DFT results

compound; space group; system; method; computed bandgap energy [eV]
Ti₄PAsBiSb; #10; -1.5% biaxial strain in the (001) plane; LAK; 0.00
diindium pentatelluride (In₂Te₅); #87; -4.5% biaxial strain in the (001) plane; HSE12s; 1.21